Crystal & Symmetry & System & Method & Remark & Result \\
\hline
Cr$_3$TaCN$_3$ & P3m1, no. 156 & [0001] axis strained uniaxially by -1.6% & DFT-LDA & - & N(E) within ~0.2 eV of E$_F$ 0.425 states/eV per atom \\
Y$_2$MnCoO$_6$ & P-6m2, no. 187 & +2% equibiaxial strain in (11-20), other strain components zero & r2SCAN meta-GGA & not the ground state & N(E) within ~0.2 eV of E$_F$ 0.301 states/eV per atom; spin polarization near the Fermi level -76.46 %; largest on-site spin moment 3.204 μ_B \\
ErReAg$_4$ & F-43m, no. 216 & - & r2SCAN meta-GGA & - & N(E) within ~0.2 eV of E$_F$ 0.953 states/eV per atom; spin polarization near the Fermi level -22.85 %; largest on-site spin moment 2.850 μ_B \\
Pb$_3$C$_2$Ge & P3m1, no. 156 & - & SCAN & - & N(E) within ~0.2 eV of E$_F$ 0.203 states/eV per atom \\
CoIr$_3$Ni$_2$Si$_3$ & P3m1, no. 156 & - & TPSS & - & N(E) within ~0.2 eV of E$_F$ 0.656 states/eV per atom; spin polarization near the Fermi level -18.17 %; largest on-site spin moment 0.989 μ_B \\
TiWSe$_5$ & I4mm, no. 107 & - & GGA-PBE & - & N(E) within ~0.2 eV of E$_F$ 0.637 states/eV per atom \\
TiRuPb & P-62m, no. 189 & at p = 2 GPa & DFT-LDA & - & N(E) within ~0.2 eV of E$_F$ 0.657 states/eV per atom \\
hcp scandium & - & at p = 1.5 GPa & GGA-PBEsol & - & N(E) within ~0.2 eV of E$_F$ 1.863 states/eV per atom; mean Fermi velocity ⟨v$_F$⟩ 2.529 10⁵ m/s \\
MgTe2 & P63/mmc & - & DFT-LDA & - & N(E) within ~0.2 eV of E$_F$ 0.182 states/eV per atom \\
CoNiGe$_2$Si$_2$ & R-3m, no. 166 & shear strain of +2.25% between the [1-100] and [0001] directions & DFT-LDA & - & N(E) within ~0.2 eV of E$_F$ 0.204 states/eV per atom; strain energy 1.197 meV per atom; shear component of the stress tensor 1.282 GPa \\
hcp copper & - & +1.6% (0001) biaxial strain & PBE+D3(BJ) & - & N(E) within ~0.2 eV of E$_F$ 0.321 states/eV per atom; mean Fermi velocity ⟨v$_F$⟩ 9.937 10⁵ m/s; strain energy 4.935 meV per atom \\
Ti2CO & R-3m & - & GGA-PBEsol & - & N(E) within ~0.2 eV of E$_F$ 0.436 states/eV per atom; mean Fermi velocity ⟨v$_F$⟩ 4.490 10⁵ m/s \\
indium monotelluride-II & - & at p = 4 GPa & PBEsol+D3 & - & N(E) within ~0.2 eV of E$_F$ 0.393 states/eV per atom \\
B2 cobalt aluminide & Pm-3m, no. 221 & - & SCAN & - & N(E) within ~0.2 eV of E$_F$ 0.339 states/eV per atom \\
Ti2CSi & Pmm2 & - & GGA-PBE & - & N(E) within ~0.2 eV of E$_F$ 0.570 states/eV per atom; mean Fermi velocity ⟨v$_F$⟩ 2.366 10⁵ m/s \\
BaNiSnTe$_4$ & I-4, no. 82 & - & GGA-PBE & - & N(E) within ~0.2 eV of E$_F$ 0.415 states/eV per atom \\
PdAg$_4$Cd$_2$In & R-3m, no. 166 & at p = 6 GPa & GGA-PBEsol & - & N(E) within ~0.2 eV of E$_F$ 0.276 states/eV per atom \\
MnAgAl$_2$ & P4/mmm, no. 123 & - & GGA-PBE & - & N(E) within ~0.2 eV of E$_F$ 0.456 states/eV per atom; mean Fermi velocity ⟨v$_F$⟩ 4.290 10⁵ m/s; spin polarization near the Fermi level -10.15 %; largest on-site spin moment 2.094 μ_B \\
WTeO$_6$ & P4/mmm, no. 123 & - & GGA-PBEsol & doubtful & N(E) within ~0.2 eV of E$_F$ 0.076 states/eV per atom \\
HfNbN$_2$ & I4$_1$/amd, no. 141 & - & DFT-LDA & - & N(E) within ~0.2 eV of E$_F$ 0.440 states/eV per atom \\
Ti2MnIr & P4/mmm & - & RPBE & doubtful & N(E) within ~0.2 eV of E$_F$ 0.213 states/eV per atom \\
Ru2B3 & P63/mmc & -1% biaxial strain in the (0001) plane & r2SCAN meta-GGA & - & N(E) within ~0.2 eV of E$_F$ 0.193 states/eV per atom; strain energy 3.678 meV per atom; average in-plane stress (σ$_{xx}$ + σ$_{yy}$)/2 (tensile > 0) -6.593 GPa \\
Fe2InP & P21 & -2.4% biaxial strain in the (100) plane & GGA-PBEsol & - & N(E) within ~0.2 eV of E$_F$ 0.724 states/eV per atom; spin polarization near the Fermi level -64.09 %; largest on-site spin moment 1.419 μ_B; strain energy 8.283 meV per atom; average in-plane stress (σ$_{xx}$ + σ$_{yy}$)/2 (tensile > 0) -4.094 GPa \\
CaPbZrNbO$_6$ & P4mm, no. 99 & at p = 5 GPa & revTPSS & - & N(E) within ~0.2 eV of E$_F$ 0.320 states/eV per atom \\